{"formula": "rutile GeO2", "sg": "P42/mnm", "case": "complex formed by a N-for-O substitution and a F-for-O substitution, charge state 0, C_2v symmetry", "xc": "HSE06 at r2SCAN's lattice", "average distance between the defect N atom and 3 neighboring Ge atoms [Å]": 1.819, "smallest bond length r(F–Ge) at the defect centre [Å]": 1.975}